First-principles data

According to hybrid DFT (HSE06), ZrNi2Si2 (I4/mmm) (-2.25% biaxial strain in the (110) plane) has a calculated bandgap of 0.00 eV. At the MACE-MPA-0 (machine-learned potential) level, Ga₂O₅Zn₂ (R3m, rhombohedral) shows a V/N of 11.4 Å3/atom. According to hybrid DFT (HSE06), CuAlF6 (R-3) has an electron effective mass of 3.61 mₑ. According to DFT (r2SCAN), Lu₂S₄Sc (Cm, monoclinic) has a V/N of 21.7 Å3/atom. At the DFT (r2SCAN) level, AlBNAs (Pmm2) (on the lattice of AlBNP) (remark: without LO-TO splitting) shows an ω_max(Γ) of 816 cm⁻¹. At the PET-MAD-S 1.6 (machine-learned potential) level, ZnSiAsSb (Cc) shows a formation energy per atom of -0.14 eV per atom. At the DFT (r2SCAN) level, MoZn₃ (Pm3̄m, cubic) shows a near-Fermi-level density of states (DOS, window half-width ≈ 0.2 eV) of 0.214 states/eV per atom and an average Fermi velocity of 5.434 10⁵ m/s. According to r2SCAN+rVV10, S₂Te₄Ti₃ (P3m1, trigonal) (at 6 gigapascals) has a unit cell dimension a of 3.543 angstrom, a c-axis length of 18.07 angstrom, a crystal density of 6.072 g cm⁻³, an average nearest-neighbor distance of 2.572 angstrom, a shortest Ti–neighbor distance in the first coordination shell of 2.388 angstrom and a longest Ti bond length in the first coordination shell of 2.706 angstrom. According to PET-MAD-S 1.6 (machine-learned potential), AgHf₄Rh (P4/mmm, tetragonal) has a formation energy per atom of -0.37 eV per atom. According to r2SCAN+SOC, Sn5Si3 (Pm) (remark: doubtful: it includes the strain energy of another functional's geometry) has a formation energy per atom of 0.15 eV per atom. At the DFT (r2SCAN) level, MgS₂SeTeZn₃ (Amm2, orthorhombic) shows a mean Te–neighbor distance (4 nearest neighbors) of 2.618 angstrom. At the PET-OMAD-S (machine-learned potential) level, N₂STi₂ (I4/mmm, tetragonal) shows a bulk modulus B of 139 GPa.